First-principles data

We ran RPBE//r2SCAN+rVV10 on the reaction H* + H* → H2(g) (recombinative desorption) at the two atoms of one dimer (Si-H and Si-H) on H-terminated Si(001)-(2×1) (slab model with a 2.36 nm² lateral cell) (remark: r2SCAN+rVV10 missed its lab check on barriers) and found that its activation barrier is 2.54 eV and its energy barrier of the reverse surface reaction, from adsorbed products is 0.67 eV. When the reaction O-H* + SiH(NMe2)3 → O-Si(NMe2)3* + H2 (SiH(NMe2)3 = tris(dimethylamino)silane) on amorphous SiO2 with 4.1 OH/nm² (1.45 nm² of surface per supercell) is calculated with HSE06-D3(BJ)//r2SCAN+rVV10 (remark: r2SCAN+rVV10 missed its lab check on barriers; one patch of a glass that a learned potential made; the slab has a lower form), the activation energy from the adsorbed state is 1.67 eV and the E_TS relative to the separated reactants is 0.34 eV. When the reaction Ge-H* + BCl3 → Ge-BCl2* + HCl (ligand exchange on a hydrogen-ended surface) on Ge(100)-(2×1), with one H on each dimer atom (1.28 nm² cell) is calculated with ωB97M-V//r2SCAN+rVV10 with a CCSD(T) cluster correction (remark: not checked against measurements), the activation barrier relative to the adsorbed state is 1.49 eV, the E_TS relative to separated reactants is 1.26 eV, the energy barrier of the reverse surface reaction, from adsorbed products is 1.05 eV and the energetic span δE, max(E_j − E_i) with state j after state i, desorption included is 1.49 eV. When the reaction Mo(PhEt)2 → C16H19Mo* + H* (by C-H scission; Mo(PhEt)2 = bis(ethylbenzene)molybdenum) at a full inhibitor layer of 3-hexyne (bound by hexyne → C6H9* + ½ H2; 3.3 per nm²), less one molecule per cell, on clean (110) surface of molybdenum (1.54 nm² of surface per supercell) is calculated with r2SCAN+rVV10 (remark: not checked against measurements), the activation energy from the adsorbed state is 0.81 eV. We ran HSE06-D3(BJ)//r2SCAN+rVV10 on the reaction SiH2Cl2(g) → SiHCl2* + H* (dissociative adsorption) at the two atoms of one dimer (bare Ge and bare Ge) on clean Si(001)-2×1 (2.36 nm² cell) (remark: r2SCAN+rVV10 missed its lab check on barriers) and found that its activation barrier relative to the adsorbed state is 0.58 eV, its E_TS relative to separated reactants is 0.01 eV, its activation energy of the reverse reaction is 1.88 eV and its overall activation energy, largest rise from any state to a later one is 0.58 eV. We ran r2SCAN+rVV10 on the reaction [C5H7O2]* + Hf(OiPr)4 → OiPr* + [C5H7O2]Hf(OiPr)3 (Hf(OiPr)4 = tetraisopropoxohafnium) at a full inhibitor layer of acetylacetone (enol) (bound by Hacac + NH2* → C5H7O2* + NH3; 3.4 per nm²) on amorphous Si3N4 film surface with NH2 and NH site densities of 4.3 and 4.3 nm⁻², respectively (1.16 nm² of surface per supercell) (remark: not checked against measurements; crowded by its periodic images; from a constrained structure, not a true saddle; its edge-sharing tetrahedra may be unusually reactive; one patch of a glass that a learned potential made; the slab has a lower form) and found that its activation energy from the adsorbed state is 5.57 eV. We ran RPBE//r2SCAN+rVV10 on the reaction C2H5* + H2O → C2H6 + OH* at a full inhibitor layer of iodoethane (bound by EtI → C2H5* + I*; 2.7 per nm²) on clean (111) surface of copper (1.48 nm² of surface per supercell) (remark: r2SCAN+rVV10 missed its lab check on layers' densities and losses) and found that its activation energy from the adsorbed state is 0.44 eV, its E_TS relative to the separated reactants is 0.98 eV, its energy of the adsorbed products relative to the separated reactants is -0.84 eV, its E(separated products) − E(separated reactants) is -1.09 eV and its byproduct desorption energy, E_des is -0.25 eV. When the reaction C4H9S* + H2 → BuSH + H* at a full inhibitor layer of butanethiol (bound by BuSH + OH* → C4H9S* + H2O; 3.3 per nm²) on amorphous HfO2 with 6.7 OH per nm² (1.19 nm² cell) is calculated with r2SCAN+rVV10 (remark: this method missed its lab check on layers' densities and losses; one patch of a glass that a learned potential made), the activation energy from the adsorbed state is 1.86 eV, the E_TS relative to the separated reactants is 1.83 eV, the energy of the adsorbed products relative to the separated reactants is 1.66 eV, the E(separated products) − E(separated reactants) is 2.24 eV and the byproduct desorption energy, E_des is 0.58 eV.